DFT results

Calculations on the lithium beryllium zinc antimonide Li₂BeZnSb₂ (space group I-42d) with r2SCAN meta-GGA yield a ΔH_f of -0.39 eV per atom.
With r2SCAN meta-GGA, we obtain for Na3Li4Cu2Cl11 (space group P-1) a ΔH_f of -1.64 eV per atom.
Calculations on Co2Al5 (space group P63/mmc) with r2SCAN meta-GGA yield a magnetization M of 0.00 Bohr magnetons per atom.
With DFT (PBE), we obtain for GaO₆SbSr₂ (space group I4/m) a ΔH_f of -2.17 eV per atom.
With HSE06 hybrid DFT, we obtain for the copper scandium sulfide Cu₃ScS₃ (space group P6₃/mmc) a maximum local moment m_max of 0.07 Bohr magnetons and a spontaneous magnetization of 0.02 T.
With DFT (PBE), we obtain for HLaPdTe (space group P3m1) a ΔH_f of -0.99 eV per atom.
With r2SCAN meta-GGA, we obtain for NaCu4Te3 (space group R3m) a cell volume per atom of 22.1 Å³/atom.
With r²SCAN+rVV10, we obtain for the barium zinc arsenide BaZn₂As₂ (space group P-3m1) a density of 5.85 g/cc, a formation energy with respect to competing phases of 46 meV atom⁻¹ and a cohesive energy of 3.14 eV per atom.